{"formula": "KAg3Ru2(SO4)6(-111)", "sg": "P-1, no. 2", "xc": "r2SCAN", "remark": "perhaps lowered by a distortion", "surface energy [J/m2]": 0.3}
{"formula": "RbCu2VSeS3", "sg": "Ama2, no. 40", "xc": "HSE06", "calculated least direct gap [eV]": 2.12, "calculated band gap with spin-orbit coupling [eV]": 2.00}
{"formula": "Ti3Tc3Co", "sg": "Cmcm", "xc": "r2SCAN", "volume [Å³/atom]": 14}
{"formula": "Sr2PaN3(10-1)", "sg": "C2/m, no. 12", "xc": "r2SCAN", "surface energy [J/m2]": 0.7}